CHGNet 0.3.0 (machine-learned potential) gives RuIrO4 (Cmmm) an atomic volume of 10.9 Å^3/atom.